Within PBEsol, rock-salt CsF in Fm-3m is found to have an effective mass of electrons of 0.40 m_0.
Within PBEsol, rhombohedral ordered Ga0.5Al0.5N in R-3m is found to have an effective mass of electrons of 0.32 m_0.
cubic Ru3FeNb4Sb4 in P-43m was studied in PBEsol (remark: doubtful: the gap is so narrow that the bands may be inverted), where its effective mass of electrons equals 0.28 m_0.
In experiments on unstrained SiC (3C, F-43m), the electron mass is 0.32 m_e (conductivity). zinc-blende carborundum ((001) biaxial strain, ε = -0.5%) was studied in PBEsol, where its effective mass of electrons equals 0.29 m_0.
Within PBE, m-zirconium(IV) oxide (pressurized to 12 GPa) (remark: doubtful) is found to have an effective mass of electrons of 1.76 m_0.
Experimentally, CaO (phase not stated) at ambient pressure has an electron mass of 0.68 m_e (700 to 800 K, polaron, Hall mobility). rock-salt CaO in Fm-3m (at 16 GPa) was studied in PBEsol, where its effective mass of electrons equals 0.51 m_0.
rock-salt calcium monoselenide in Fm-3m (pressurized to 1 GPa) was studied in PBEsol+D3, where its effective mass of electrons equals 0.35 m_0.
Experimentally, ZnO (hexagonal (C6v), P63mc) at ambient pressure has an electron mass of 0.28 m_e (single crystal). Within r²SCAN, rock-salt ZnO in Fm-3m (at 3 GPa) is found to have an effective mass of electrons of 0.21 m_0.
calcite-type magnesium carbonate was studied in PBEsol, where its effective mass of electrons equals 1.18 m_0.
rhombohedral ordered Mg0.5Zn0.5Se in R-3m was studied in PBE, where its effective mass of electrons equals 0.21 m_0.
When unstrained CdTe (F-43m) is measured, the electron mass is 0.096 m_e (298 K, density-of-states). Within WC, zinc-blende cadmium(II) telluride in F-43m ((001) biaxial strain, ε_∥ = +2.4%, ε_⊥ = 0) is found to have an effective mass of electrons of 0.04 m_0.
Within GLLB-SC, BeZnS2 in P3m1 is found to have an effective mass of electrons of 0.53 m_0.